First-principles data

InPS2Se2 [C2], (100) surface, 14.7 Å film
functional: PBEsol
ionization potential (IP): 5.95 eV

rubidium gold oxide Rb<sub>5</sub>Au<sub>3</sub>O<sub>2</sub> [No. 55], (100) face, 11.0 Å thin film
functional: HSE06
ionization potential (IP): 3.34 eV

TiP2S6 [R3], sheet, 2 layers
functional: HSE06+D3
ionization potential (IP): 7.03 eV

gold tin indium selenide AuSnInSe<sub>3</sub> [No. 63], (110) face, 11.5 Å thin film
functional: LDA
ionization potential (IP): 5.41 eV

CaMgSb [I4/mmm], (100) surface, 8.8 Å film
functional: r²SCAN
ionization potential (IP): 3.66 eV

silver zirconium chloride Ag<sub>2</sub>ZrCl<sub>6</sub> [No. 148], (11-20) face, 9.9 Å thin film
functional: r²SCAN
ionization potential (IP): 7.15 eV

BiCaO<sub>2</sub>Cl(010) surface [No. 11], 4.1 Å thin film
functional: HSE06
ionization potential (IP): 6.86 eV

germanium telluride [No. 19], 2D sheet, 1L
functional: HSE06
ionization potential (IP): 5.07 eV